DFT results

We ran r2SCAN+rVV10 on Ag3Bi3Se8Ti (space group R-3m, rhombohedral) and found that its electric field gradient (EFG) Vzz at silver nuclei is -0.77 ×10²¹ V/m², its silver electric field gradient (EFG) asymmetry parameter is 0.69, its electric field gradient (EFG) Vzz at bismuth nuclei is 5.55 ×10²¹ V/m², its bismuth electric field gradient (EFG) asymmetry parameter is 0.26, its Bi NQCC (absolute value) is 56.7 MHz and its highest ν_NQR(Bi) is 9.39 MHz.

When C10H18I2O4Sn (space group C2/c, monoclinic) is calculated with r2SCAN+rVV10, the computed direct band gap with SOC is 3.88 eV.

We ran r2SCAN+U on Ca2LaO6U (space group Pc, monoclinic) and found that its me* is 3.70 mₑ.

We ran r2SCAN meta-GGA on CuF2Li (space group R-3m, rhombohedral) and found that its occupation n_3d per Cu atom is 9.6, its mean energy of the filled copper 3d states measured from the valence band edge is -1.48 eV, its occupation n_2p per F atom is 5.8 and its mean energy of the filled fluorine 2p states measured from the valence band edge is -5.16 eV.